Σ11 (113)[1-10] symmetric tilt grain boundary in fcc Cu, pulled along its normal at 0 K with the lateral lattice held, 22-site bicrystal 2.5 Å across at its narrowest with boundaries 12 Å apart, 450 eV cutoff, strain counted from the clean bicrystal's length by DFT-r2SCAN → distance between the Cu-Cu neighbours that the load stretches most (at 0% strain) 2.39 Å, radius of the largest empty sphere between nuclei at 0% strain 1.9 Å